crystal, symmetry, case, functional, electron affinity [eV]
Ga₂Li₂Se₃S(010) slab, Cm, 9.8 Å thick film, PBE+D3, 4.41